Within DFT (PBEsol), the N₃TiVZr (112̄0) surface (space group P3m1) (t_film = 4.6 Å) is found to have a density of states N(E) averaged over approximately EF ± 0.2 eV of 0.706 states/eV per atom.
Within DFT (PBE), Pd substituting for Hf in anatase HfO2 (space group I41/amd) (1 in 10) is found to have an a of 4.010 angstrom, a c of 10.43 angstrom, a doped-site bond distance d_avg, averaged over the 6 nearest neighbours of 2.041 angstrom and a change in cell volume per atom of -1.129 %.
A neutral Fe-on-Co antisite in Sr2FeCoO6 (space group Fm-3m) (40-atom cell, from the pure elements) was studied in DFT (LDA), where its ΔEf equals -1.4 eV.
Within r²SCAN+rVV10, a 2D sheet of 1T-HfSe₂ (space group P3̄m1) (N = 2 layers) is found to have a cleavage energy Ecl of 0.3 J m⁻².